formula & space group & theory & enthalpy of formation [eV per atom] \\
\hline
Fe2F5 & C2/c & r2SCAN+U & -2.56 \\
Mo(NH3)4O(OH)·2H2O & Cm & r2SCAN+rVV10 & -0.67 \\
TiSi3 & P4/nmm & r2SCAN & -0.18 \\
LiCrVSe4 & Imma & r2SCAN+rVV10 & -0.94 \\